Computed values

SrNbNO2 [Ima2], Ge_N defect, substituted fraction x = 1/6 / AK13 (remark: doubtful: the moment doesn't fit the electron count, so bands are partly filled on this k-mesh) / total magnetization of the cell: 0.501 μ_B / maximum local spin moment: 0.204 μ_B
Pt3S2Se2Te2 [C2/m], Pt_i⁰ defect, cell size N_atoms = 27 / rVV10 / DOS within ~0.4 eV of E_F: 0.340 states/eV per atom
V2FeNiSn2 [I-42d] / MACE-MPA-0 (machine-learned potential) / minimum optical phonon frequency ω_min at the Γ point (imaginary modes negative): 69.44 cm⁻¹
Y6ScGaN8 [R-3m], Li_i⁰ defect, 48-atom supercell, referenced to the pure elements / r2SCAN+D3(BJ)-ATM / E_form: 1.4 eV
tungstia [P212121], Nb_W defect, substituted fraction x = 1/8 / DFT-HSE06 (remark: doubtful: the run may have ended in a false, metastable or unconverged electronic or spin state) / theoretical maximum gap around the Fermi energy: 1.970 eV / theoretical E_LUMO − E_HOMO: 0.000 eV; vs experiment: undoped WO3 (monoclinic, P21/c): band gap = 2.8 eV
CaRuBN [P4/nmm] / v2-sregTM / DOS within ~0.2 eV of E_F: 0.505 states/eV per atom
Al5BN3As3 [P3m1], neutral N vacancy (site 1 of 3), 48-atom cell, from the pure elements / MACE-MPA-0 (machine-learned potential) / E_form: 3.7 eV
Eu2O2S [P-3m1], (10-11) face, 8.9 Å thick layer / HISS (remark: doubtful) / electron affinity: 1.3 eV